rock-salt scandium monoselenide, Re substituting for Sc (ReSc), 1 in every 16 substituted
functional: SOGGA11
density of states within about 0.4 eV of the Fermi energy: 0.593 states/eV per atom

ZrCuGaGe (P4/nmm), neutral Cu-on-Zr antisite, 32-atom cell
functional: hybrid DFT (HSE06)
density of states within about 0.4 eV of the Fermi energy: 0.385 states/eV per atom